DFT results

crystal, space group, case, method, remark, result
self-trapped holes (a peroxide at charge +2) in amorphous In-Ga-Zn oxide (In:Ga:Zn = 2:1:2), -, "on atoms within a few Å of an O site at the top of the valence band, originally bonded to Zn at 1.98 Å, In at 2.13 Å, In at 2.14 Å", r²SCAN, "a learned potential made the glass; not checked against measurements, and a related check on crystals missed; one site in one model", transition level below conduction band (+2/0) 0.90 eV; transition level above valence band (+2/0) 0.40 eV
nickel monoaluminide (NiAl), #221, "in compression along [111], other stresses relaxed", r²SCAN, -, "lowest phonon frequency (over a small supercell's wavevectors without the translations, negative if imaginary, at 8% compressive strain) 2.57 THz; lowest phonon frequency (over a small supercell's wavevectors without the translations, negative if imaginary, at 10% compressive strain) 1.82 THz"
Mg-doped polar orthorhombic Hf0.5Zr0.5O2 (Pca2₁) with Mg on 3.12% of cation sites and charge-compensating vacancies on 1.56% of O sites, -, "(111) film at 0% biaxial strain, one quasi-random Zr16Hf15MgO63 cell, lowest unconstrained path found for polarization reversal in 32 formula units", r2SCAN+rVV10, -, volume per cation site (at the transition state) 33.43 Å³; theoretical band gap (at the transition state) 4.52 eV
amorphous In-Ga-Zn oxide (In:Ga:Zn = 1:1:2), -, "O atom (neighbours Ga at 1.84 Å (which has 4 O), Zn at 2.03 Å (4 O), In at 2.22 Å (5 O), Zn at 2.25 Å (4 O); 3.79 Å from the defect) at an O vacancy holding one H (charge -1; as H on metal; the missing O was bonded to 2 In and 2 Zn; nearest metals Zn at 1.6 Å, In at 1.9 Å, Zn at 2.3 Å, In at 2.8 Å and Zn at 3.5 Å)", LAK on r2SCAN geometries, "such values missed their lab check; a learned potential made the glass; metals trap two of the electrons, and in HSE06 such forms are almost never as stable as charge +1", quadrupole coupling C_Q of ¹⁷O -2.03 MHz; field-gradient asymmetry η 0.54
amorphous gallium zinc oxide with an atomic Ga:Zn ratio of 2:1, -, "Ga atom (neighbours O at 1.84, 1.85, 1.88 and 1.90 Å; nearest metal Ga at 3.19 Å; 4.5 Å from the defect) at an O vacancy (charge +1; the missing O was bonded to 2 Ga and 1 Zn; nearest metals Ga at 1.5 Å, Zn at 2.3 Å, Ga at 2.4 Å, Ga at 3.0 Å and Ga at 3.1 Å)", LAK on r2SCAN geometries, not checked against measurements; a learned potential made the glass; the isotropic part lacks core polarization; this form is never the stable one in HSE06, isotropic ⁶⁹Ga hyperfine coupling 56.1 MHz; principal ⁶⁹Ga hyperfine value (smallest in size) 53.0 MHz; principal ⁶⁹Ga hyperfine value (middle in size) 53.2 MHz; principal ⁶⁹Ga hyperfine value (largest in size) 62.1 MHz
m-hafnia, -, "N(O), on the 4e site with 3 Hf + 1 O neighbours at a mean 2.19 Å", r2SCAN with HSE06 band edges, a charge may not be stable; the host's gap may be too narrow; this method missed its lab check, transition level above valence band (+3/+2) 1.18 eV; transition level below conduction band (+3/+2) 4.51 eV
amorphous In-Ga-Zn oxide (In:Ga:Zn = 5:1:3), -, "In atom (bonded to 5 O; 3.34 Å from the defect) at an O vacancy (charge +2; the missing O was bonded to 3 In and 1 Zn; nearest metals Zn at 2.1 Å, In at 2.5 Å, In at 2.8 Å, In at 2.9 Å and Zn at 3.2 Å)", r²SCAN, "such values missed their lab check, which had only other elements; a learned potential made the glass; includes a lasting rearrangement of the glass", quadrupole coupling C_Q of ¹¹⁵In 55 MHz; field-gradient asymmetry η 0.49
Zn/V co-substituted wurtzite AlN with cation-site fractions of 33.3% Zn and 16.7% V, -, "stress-free, one quasi-random Al24Zn16V8N48 cell, uniform polarization reversal through the layered hexagonal structure", r²SCAN, not checked against measurements, "switching barrier 190.0 meV per formula unit; energy of the reversed state relative to the start, with the dopants left in place 2.0 meV per formula unit; spontaneous polarization (half the charge switched along c) 133.6 μC/cm²"
"SiIN(CH3)2 surface species on an WSi2(112) slab (tetragonal, Si-terminated)", -, -, optB88-vdW//rev-vdW-DF2, "the same calculation in rev-vdW-DF2 missed its lab check; some starts fell apart, so it may be short-lived", "formation energy (against CH4(g), NH3(g), SiH4(g), HI(g) and H2(g)) -0.63 eV"
the reaction AlHF2* → AlF2* + H* on Al/Ir-terminated IrAl(110), -, -, rev-vdW-DF2, this method missed its lab check; a bond is so stretched that an adsorbate may be little more than its pieces, activation barrier from the adsorbed reactant 0.19 eV
bare RuAl (110) substrate, -, "surface Ru atom (bonded to 6 Al and 4 Ru, and to Mo of the adsorbate; level with the adsorbate-free surface's top heavy atom) beside reacted MoOCl4 (split into Cl3MoO (on Al and Ru) and Cl (on Al and Ru)), coverage 1.00 per nm²", PBEsol ΔSCF on r2SCAN+rVV10 geometries, "its lab check passed, but had no case like this; other products may be lower", core-level Ru 3d5/2 binding-energy shift (relative to the substrate's own line) 0.57 eV
B19 WIr, -, "r2SCAN structure, axes b < a < c", LAK, -, "product ρλ of resistivity and mean free path (constant mean free path, along a) 7.14 ×10⁻¹⁶ Ω m²; product ρλ of resistivity and mean free path (constant mean free path, along b) 7.23 ×10⁻¹⁶ Ω m²; product ρλ of resistivity and mean free path (constant mean free path, along c) 9.71 ×10⁻¹⁶ Ω m²; product ρλ of resistivity and mean free path (constant mean free path, from the conductivity's mean over directions) 7.87 ×10⁻¹⁶ Ω m²"
aqueous cleavage of the Si-O bond of Si(OH)2-O in the ring Si(OH)2O(SiH2O) (a cluster model of strained SiO2) by water, -, "3 further explicit waters, in pure water, associative path", ωB97M-V/SMD//B3LYP-D4, "this method missed its lab check; in ωB97M-V/SMD it lies below a neighboring minimum, so is no barrier from that side", "Gibbs energy of the second transition state relative to the separated reactants (H transfer, 25 °C) 12.5 kJ/mol"
Cl-terminated Si(001)-2×1 (except at the reaction site), -, "reaction SiH3Cl(g) → SiH2Cl* + H* (dissociative adsorption) at the two atoms of one dimer (bare Si and bare Si), 2.36 nm² cell", HSE06-D3(BJ)//r2SCAN+rVV10 with a ωB97M-V cluster correction, r2SCAN+rVV10 missed its lab check on barriers, activation barrier (from the adsorbed state) 0.28 eV; transition-state energy (relative to the separated reactants) -0.41 eV; reverse barrier 2.09 eV
C segregant at the N-terminated Ru(0001)/TiN(111) coincidence interface, -, "one solute atom per 1.01 nm², matched at 16:13 surface cells, rotated by 13.9°, TiN strained by 0.3% and 0.3%", r²SCAN, "not checked against measurements; an idealized interface, with no sites tried inside the TiN", free-surface segregation energy from an interstitial site in bulk Ru (negative if bound) (solute on the TiN fracture surface) -0.84 eV
t-HfO2:Sc (P42/nmc) with 12.5% Sc on the cation sublattice and 3.12% charge-compensating V_O on the O sublattice, -, "clamped to the polar phase's (111) plane at 0% biaxial strain, in its own lowest orientation, one quasi-random Hf28Sc4O62 cell", GGA-PBEsol, "the same calculation in r2SCAN+rVV10 missed its lab check; the tetragonal cell is distorted, and is tetragonal only on average", "mean static permittivity (at fixed strain) 31.9; static permittivity normal to the film (at fixed strain, with its fourfold axis at about 55° to the film's normal) 28.0; lowest principal static permittivity (at fixed strain) 21.0; middle principal static permittivity (at fixed strain) 32.2; highest principal static permittivity (at fixed strain) 42.6"
wurtzite AlN, P63mc, "B on Al's site next to Si on Al's site, in its lowest form at each charge", r²SCAN, not checked against measurements, "relaxation volume (charge -1, Fermi level at the valence band top) -4.7 Å³; relaxation volume (charge -1, Fermi level at the conduction band bottom) -11.4 Å³; slope of the formation energy with tensile biaxial strain in the (001) plane (charge -1, Fermi level at the valence band top) -2 meV/%; slope of the formation energy with tensile strain under uniaxial stress along [100] (charge -1, Fermi level at the valence band top, minimum over orientations) -60 meV/%; slope of the formation energy with tensile strain under uniaxial stress along [100] (charge -1, Fermi level at the valence band top, maximum over orientations) 89 meV/%"
clean β-Si3N4(0001) slab, -, "surface Si atom (bonded to 3 N, and to Cl of the adsorbate; 0.2 Å below the adsorbate-free surface's top heavy atom) beside reacted HCl (split into Cl (on Si) and H (on N)), coverage 0.67 per nm²", r2SCAN ΔSCF on r2SCAN+rVV10 geometries, "its lab check passed, but had no case like this; the surface is metastable, as it has a lower form; other products may be lower", "core-level Si 2p3/2 binding energy (from the vacuum level of the adsorbate-free surface, calibrated to one measured line) 107.69 eV; core-level Si 2p3/2 binding-energy shift (relative to the substrate's own line) 0.88 eV; initial-state part of the Si 2p3/2 shift (relative to the substrate's own line) 0.74 eV; final-state (screening) part of the Si 2p3/2 shift (relative to the substrate's own line) 0.14 eV"
H2O(ad) + O(ad) → 2 OH(ad) on (111)-oriented Pt, -, -, optB88-vdW//rev-vdW-DF2, the same calculation in rev-vdW-DF2 missed its lab check; the top lies below the separated reactants or products, activation barrier from the separately adsorbed reactants 0.35 eV
ordered Hf0.5Zr0.5O2, #65, "Y(Zr), in the growth that favours it most, with chemical potentials relative to the elements of -8.3 eV for Y and -9.04 eV for Zr", r2SCAN with HSE06 band edges + a polaron self-interaction correction, the host itself is unstable; the chemical potentials are unsure; not checked against measurements, formation energy with Fermi level at valence band top (charge 0) 2.07 eV
(10-13) twin in WC-type TaN, -, -, GGA-PBEsol, not checked against measurements, work of separation 4.79 J/m²
gaseous ZrCl2(NMe2), -, name: dichloro(dimethylamido)zirconium, ωB97M-V without VV10//ωB97X-D3(BJ), not checked against measurements, mean static electronic polarizability 16.5 Å³
polar orthorhombic (Pca21) ZrO2 with Ti on 6.25% of the cation sites, -, "clamped to the polar phase's (111) plane at 0% biaxial strain, in its own lowest orientation, one quasi-random Zr30Ti2O64 cell", r²SCAN, not checked against measurements, shortest edge of the pseudocubic cell 5.048 Å; middle edge of the pseudocubic cell 5.079 Å; longest edge of the pseudocubic cell 5.291 Å
"aqueous conversion of [Hf(C2H4NO2)2(OH)2(H2O)] (pentagonal bipyramidal, singlet, ligand bound by 2 amine N and 2 carboxyl O) to [Hf(C2H4NO2)(C2H5NO2)(OH)3] (octahedral, singlet, ligand bound by 1 amine N and 2 carboxyl O, protonated at amine N)", -, "balanced by liquid water; ligand, in any protonation state: glycinate", ωB97M-V/SMD//B3LYP-D4 with 12 explicit outer waters and a learned potential's vibrations, not checked against measurements; unsure by about 10 kJ/mol, standard Gibbs energy change at 25 °C 11.0 kJ/mol
gas-phase reaction ZnH(nPr) → ZnH + nPr, -, -, CCSD(T)//PBE0-D3(BJ), the same calculation in ωB97M-V missed its lab check, bond dissociation enthalpy at 298 K 304.1 kJ/mol
B- and P-doped silica glass with B:P:Si = 3:2:14 (simulated as Si28B6P4O75), -, "reaction P-O + H2 → P-H + H-O of one molecule with one P-O bond, at one 1.58 Å bond picked for a low transition state, with the attacked P bonded to 4 O, and the leaving O to 1 P and 1 Si at an angle of 122° to the bond", PBE0-D3(BJ) on r2SCAN+rVV10 geometries, the glass is a bond-switching model, "theoretical gap of the cell at Γ (before the molecule comes) 7.63 eV; theoretical gap of the cell at Γ (with the molecule beside it, before it reacts) 7.70 eV; theoretical gap of the cell at Γ (in the product) 7.90 eV"
the first intermediate in the aqueous cleavage of the Si-N bond of Si(NHSiH3)2(NH2)-NHSiH3 (a cluster model of silicon nitride) by OH⁻, -, "3 further explicit waters, etchant at 1 mol/L, associative path; at this point: adduct", ωB97M-V/SMD//B3LYP-D4, -, Si-N Wiberg bond order (bond to the leaving group) 0.72; intrinsic atomic orbital charge on the central Si 1.68 e; intrinsic atomic orbital charge on the leaving N -1.17 e; Si-O Wiberg bond order (new bond) 0.46
reaction 2 IrCp(CO)2(g) + 11 AlH3(N(CH3)3)(g) → Ir2Al9(s) + 2 AlCp(g) + 11 N(CH3)3(g) + 4 CO(g) + 33/2 H2(g), -, -, optB88-vdW//rev-vdW-DF2, "this method missed its lab check, putting depositions too far uphill", electronic reaction energy -0.17 eV; reaction free energy with each gas at 1 bar (200 °C) -13.04 eV; reaction free energy with each gas at 1 bar (300 °C) -15.52 eV; reaction free energy with each gas at 1 bar (400 °C) -18.01 eV
B20 CoSi, P213, Ga on Si's site, RPBE, not checked against measurements, lowest principal value of the elastic dipole (positive if it expands the crystal) 3.8 eV; middle principal value of the elastic dipole (positive if it expands the crystal) 3.8 eV; highest principal value of the elastic dipole (positive if it expands the crystal) 6.2 eV
aqueous cleavage of the Si-O bond of Si(OH)3-OAs(OH)2 (a cluster model of arsenic-doped oxide) by water (helped by H3PO4), -, "3 further explicit waters, etchant at 1 mol/L, associative path", LC-ωPBE-D3(BJ)/SMD//B3LYP-D4, this method missed its lab check, "Gibbs energy barrier at 25 °C (largest rise from the reactants or any minimum reached first) 71.5 kJ/mol; log10 of the Eyring rate per bond in s⁻¹ (25 °C, 1 mol/L of etchant) 0.3"
"Ge-substituted h-BN monolayer with an adjacent V_N, Ge on the B sublattice, free-standing", -, -, dielectric-dependent range-separated hybrid r2SCAN, such values missed their lab check, transition level above valence band (+1/0) 2.14 eV; transition level relative to the vacuum level (+1/0) -5.71 eV; transition level above valence band (0/-1) 6.09 eV; transition level relative to the vacuum level (0/-1) -1.76 eV
4H-silicon carbide, #186, "W(Si), 4H polytype, charge +1, spin 1/2, on the quasi-cubic site of Si, about Cs symmetry, nucleus: Si with 4 C at 1.87 to 1.91 Å, 3.06 Å from the atom with the most spin, mean of 2 alike", HSE, -, net spin on the atom (in its Voronoi cell) 0.006 electrons; net s spin on the atom (in its PAW sphere) 0.002 electrons; net p spin on the atom (in its PAW sphere) 0.002 electrons